According to HSE06-D3(BJ)//r²SCAN+rVV10, the etch step (*Si)2(*SiH)Si(OH) + H2O(g) + NH3(g) → (*Si)(*SiH)Si(OH)2 + *SiH + NH3(g) (H2O breaking the Si-Si back bond, with NH3 as the proton's relay) on H-terminated Si(100)-(2×1) (one H per dimer atom) (1.18 nm² cell) (remark: r2SCAN+rVV10 missed its lab check on barriers; a higher saddle may lie on the way; the saddle covers only a later part of the step; the saddle covers only part of the step) has a reverse activation energy relative to the adsorbed products of 1.34 eV.
According to ωB97M-V//r²SCAN+rVV10 with a CCSD(T) cluster correction, the reaction O-AlMe2* → O-Al(CH2)* + CH4 (hydrogen transfer between ligands; following O-H* + AlMe3 → O-AlMe2* + CH4; the grafted Al is bonded to one O and one OH of the surface) on SiO2(101) surface (α-cristobalite) bearing 4.9 OH/nm² as single silanols (1.63 nm² cell) (remark: not checked against measurements; a lower path may exist; other bonds change too) has a reverse activation energy from the adsorbed products of 4.47 eV.
At the HSE06-D3(BJ)//r²SCAN+rVV10 level, the etch step (*Ge)2(*SiBr)GeBr → (*Ge)2GeBr2 + *Si (Br moving from its neighbour; once the site has reacted with 1 Br2) on bare Si0.5Ge0.5(100), with buckled dimers (p(2×2)) (1.22 nm² cell) (remark: r2SCAN+rVV10 missed its lab check on barriers; a higher saddle may lie on the way; one random arrangement of the alloy; other bonds change too; the product isn't quite the equation's; the saddle covers only a later part of the step; the saddle covers only part of the step) shows a reverse barrier of 0.23 eV.